With r2SCAN on r2SCAN+rVV10 geometries, we obtain for an Al atom (bonded to 3 C, and to O of the surface) of intact adsorbed AlEt3 on dried amorphous SiO$_{2}$ substrate with exposed, strained silicon sites and 1.4 × 10¹⁴ free OH groups per cm² (adsorbate coverage of 0.69 per nm²) (remark: one small patch, and a learned potential made the glass; the surface is metastable, as it has a lower form; at best metastable, as a reacted form is lower) a Bader charge of Al (ground state) of 2.29 e, a Bader charge of Al (with the core hole, counting its charge) of 2.33 e and an adsorbate's gain of Bader electrons with the core hole (which overstates the charge transfer) of 0.11. Calculations on an O atom (bonded to 2 Ga at 1.79 Å) in amorphous ternary oxide containing indium and gallium in a mole ratio of 1 to 5 (undefected host, quenched structure no. 3) with LAK on r2SCAN geometries (remark: such values missed their lab check; a learned potential made the glass) yield a quadrupole coupling C_Q of ¹⁷O of 5.09 MHz.